Sc₃In₂Se₆ [C2/m]
functional: GGA-PBEsol
elastic Debye temperature: 266.4 K

Pt₂In₃ [P3̄m1], Li_In defect (11-fold site), substitution level 1/18
functional: GGA-PBEsol
remark: doubtful
substitution energy: -0.33 eV

Sc₂S₃ [R3̄], Zr_Sc defect (site 1 of 3), substitution level 1/12
functional: HSE
calculated widest gap near the Fermi level: 1.416 eV
calculated gap between filled and empty levels: 0.588 eV
net spin moment of the cell: 0.995 μB
largest spin moment on one atom: 0.402 μB
experimental value: undoped Sc2S3 (Fddd): band gap 2.8 eV

Mo₈Rh₄AlNi₃ [I4/mmm]
functional: r²SCAN
density: 10.24 g/cm³
mean distance to the nearest neighbour: 2.672 Å
lattice constant a: 5.400 Å
lattice constant c: 15.37 Å
mean distance from Al to its 12 nearest neighbours: 2.698 Å
mean distance from Ni to its 12 nearest neighbours: 2.680 Å

PdNi₂Al₃ [P4/mmm], (110) surface plane, film 8.2 angstroms in thickness
functional: HISS
remark: doubtful
work function: 4.87 eV

kesterite-type Cu₂ZnGeTe₄, P_Cu defect (site 2 of 2), 25% P-doped
functional: r²SCAN
lattice constant a: 6.370 Å
lattice constant c: 10.71 Å
mean distance from the doped site to its 4 nearest neighbours: 2.678 Å
change in volume per atom: -0.527 %

NiAs-type AlP [P6₃/mmc], Si_P defect, 2.78% Si-doped
functional: MGGAC
density of states within about 0.4 eV of the Fermi level: 0.147 states/eV per atom

LaYPt2 [Amm2], (010) surface, 7.6 Å film
functional: r2SCAN+D3(BJ)-ATM
work function: 3.15 eV